First-principles data

Formula; Space group; System; experiment; Method; Remark; Calculated energy gap [eV]
Cd₂Ca₂O₃S; P4/mmm, #123; -; -; optB88-vdW; doubtful: so small a gap may close between the k-points; 0.02
Mo₂SSe₂Te; P3m1, #156; -; -; HSE06@PBE; -; 0.97
Al2AsSb; P3m1; -; -; HSE06@PBE; -; 0.93
NbTiPb₂O₆; P4/mmm, #123; -; -; AM05; -; 0.00
AlCl3; C2/m; -1% biaxial strain in the (001) plane; -; HSE06; -; 6.57
CdGeNAs; P3m1; at 3 GPa; -; PBEsol; -; 0.00
InAg₂; Pmm2, #25; (100) plane strained biaxially by +2.4%, remaining dimensions unchanged; -; PBE+D3; -; 0.00
MoSeTe; P3̄m1, #164; ε_biax = +1.5% in the (0001) plane; -; LDA; -; 0.34
GaScP₂; R3̄m, #166; -; -; optB88-vdW; -; 0.00
Mg2STe; P4/mmm; at 4 GPa; -; PBE; -; 1.04
ordered W₀.₇₅Mo₀.₂₅O₃; I4mm, #107; external pressure of 3 GPa; -; HSE06@PBE; -; 2.01
2H-CuGaO2; P63/mmc; -; CuGaO2 (delafossite): optical gap 3.6 eV (direct absorption edge); GLLB-SC; -; 2.11
orthorhombic tridymite (SiO₂); C222₁, #20; ε_biax = +1% in the (001) plane; unstrained SiO2 (amorphous): band gap 8.8 eV (photoconductivity threshold taken as the gap); HSE06@PBE; -; 7.24
ordered Sn₀.₀₆₂₅Si₀.₄₃₇₅Ge₀.₅; Cm, #8; ε_biax = -2.4% in the (100) plane; -; r²SCAN; -; 0.36
rutile (TiO₂); -; external pressure of 12 GPa; TiO2 (rutile, P42/mnm) at ambient pressure: band gap 3.0 eV (direct); GW (G0W0 from PBE); -; 3.27
WMgSr₂O₆; Fm3̄m, #225; ε_biax = +2.4% in the (001) plane; unstrained WMgSr2O6 (I4/m): optical gap 3.6 eV (onset of absorption, approximate); HSE06@PBE; -; 4.52
Sc2LuAlO6; P-6m2; +3% uniaxial strain along [0001]; -; HSE06; -; 5.19
ordered Hf₀.₅Ti₀.₅O₂; C2, #5; -; Hf0.5Ti0.5O2 (orthorhombic, Pbcn): optical gap 3.42 eV (film, annealed, indirect allowed transition, XPS Hf:Ti 0.38:0.62, optical absorption); B3LYP; -; 4.29
Sn₂NiAg₅; Pmm2, #25; +6.75% [001]/[010] shear strain; -; PBEsol; -; 0.00
chalcopyrite InCuSe₂; I4̄2d, #122; external pressure of 0.5 GPa; InCuSe2 (I-42d) at ambient pressure: band gap 1.03 eV; HSE06; -; 0.64
Ga₃AlCu₄O₈; P3̄m1, #164; -; -; PBEsol; -; 1.11
Ti₂NbMoO₈; C2/m, #12; external pressure of 8 GPa; -; r2SCAN+rVV10; -; 0.00
ordered CdS₀.₅Se₀.₅; P3m1, #156; -; -; GW (G0W0 from PBE); -; 1.36
Mo₃LiO₄; Cmmm, #65; external pressure of 20 GPa; -; revTPSS; -; 0.00